compound	symmetry	functional	result
La8P3Se4S	#166	r2SCAN+rVV10	La 5d PDOS per atom integrated over occupied states 2.0; La 4f PDOS per atom integrated over occupied states 0.2; band center ε_4f − EF of occupied La states -2.44 eV; P 3p PDOS per atom integrated over occupied states 3.7; band center ε_3p − EF of occupied P states -2.70 eV; Se 4p PDOS per atom integrated over occupied states 4.5
MgSe2	#194	r2SCAN+rVV10	Se 4p PDOS per atom integrated over occupied states 4.7; barycentre of the filled part of the Se 4p band referenced to the valence band edge Ev -2.94 eV
C6H24Cl6N3Sb	#2	r2SCAN+rVV10	Sb 5p PDOS per atom integrated over occupied states 1.7; barycentre of the filled part of the Sb 5p band referenced to the valence band edge Ev -3.38 eV; C 2p PDOS per atom integrated over occupied states 3.1; barycentre of the filled part of the C 2p band referenced to the valence band edge Ev -4.72 eV; Cl 3p PDOS per atom integrated over occupied states 5.6; barycentre of the filled part of the Cl 3p band referenced to the valence band edge Ev -1.62 eV
TaNbWMo3	P21/m	r²SCAN	Ta 5d PDOS per atom integrated over occupied states 3.9; band center ε_5d − EF of occupied Ta states -2.24 eV; Nb 4d PDOS per atom integrated over occupied states 4.3; band center ε_4d − EF of occupied Nb states -2.12 eV; W 5d PDOS per atom integrated over occupied states 4.9; band center ε_5d − EF of occupied W states -2.65 eV
Ca3WO5Cl2	Pnma	r²SCAN	W 5d PDOS per atom integrated over occupied states 3.1; barycentre of the filled part of the W 5d band referenced to the valence band edge Ev -3.98 eV; O 2p PDOS per atom integrated over occupied states 5.0; barycentre of the filled part of the O 2p band referenced to the valence band edge Ev -2.09 eV; Cl 3p PDOS per atom integrated over occupied states 5.7; barycentre of the filled part of the Cl 3p band referenced to the valence band edge Ev -1.53 eV
Au3In2Sn	#71	r²SCAN	Au 5d PDOS per atom integrated over occupied states 9.6; band center ε_5d − EF of occupied Au states -4.78 eV; In 5s PDOS per atom integrated over occupied states 1.5; band center ε_5s − EF of occupied In states -5.11 eV; In 5p PDOS per atom integrated over occupied states 1.8; band center ε_5p − EF of occupied In states -3.74 eV
Y3IrAl3Si2	P-62m	r²SCAN	Y 4d PDOS per atom integrated over occupied states 2.2; band center ε_4d − EF of occupied Y states -2.83 eV; Ir 5d PDOS per atom integrated over occupied states 8.1; band center ε_5d − EF of occupied Ir states -3.21 eV; Al 3p PDOS per atom integrated over occupied states 2.2; band center ε_3p − EF of occupied Al states -3.75 eV
C12H16Cl4CuN2	#15	r2SCAN+rVV10	N 2p PDOS per atom integrated over occupied states 3.5; barycentre of the filled part of the N 2p band referenced to the valence band edge Ev -7.22 eV; H 1s PDOS per atom integrated over occupied states 0.6; barycentre of the filled part of the H 1s band referenced to the valence band edge Ev -5.82 eV; Cu 3d PDOS per atom integrated over occupied states 9.3; barycentre of the filled part of the Cu 3d band referenced to the valence band edge Ev -1.87 eV
RbK2InCl4	#10	r2SCAN+rVV10	In 5p PDOS per atom integrated over occupied states 0.8; Cl 3p PDOS per atom integrated over occupied states 5.7; barycentre of the filled part of the Cl 3p band referenced to the valence band edge Ev -2.08 eV
RbAg2Hg2F7	#71	r²SCAN	Rb 4p PDOS per atom integrated over occupied states 6.0; barycentre of the filled part of the Rb 4p band referenced to the valence band edge Ev -9.40 eV; Ag 4d PDOS per atom integrated over occupied states 9.9; barycentre of the filled part of the Ag 4d band referenced to the valence band edge Ev -1.31 eV; Hg 5d PDOS per atom integrated over occupied states 9.9; barycentre of the filled part of the Hg 5d band referenced to the valence band edge Ev -5.28 eV
La4ZnIn	#12	r²SCAN	La 5d PDOS per atom integrated over occupied states 2.3; band center ε_5d − EF of occupied La states -1.25 eV; La 4f PDOS per atom integrated over occupied states 0.1; band center ε_4f − EF of occupied La states -0.79 eV; Zn 3d PDOS per atom integrated over occupied states 9.9; band center ε_3d − EF of occupied Zn states -7.18 eV
Sc2MnRh9	#123	r²SCAN	Sc 3d PDOS per atom integrated over occupied states 1.8; band center ε_3d − EF of occupied Sc states -2.51 eV; Mn 3d PDOS per atom integrated over occupied states 5.5; band center ε_3d − EF of occupied Mn states -2.85 eV; Rh 4d PDOS per atom integrated over occupied states 8.3; band center ε_4d − EF of occupied Rh states -2.58 eV